orthorhombic K2Li2TeS [No. 74]; r2SCAN+D3(BJ) (remark: doubtful: it includes the strain energy of another functional's geometry); E_mix (ref. KLiTe and KLiS, both P4/nmm): 33.39 meV atom⁻¹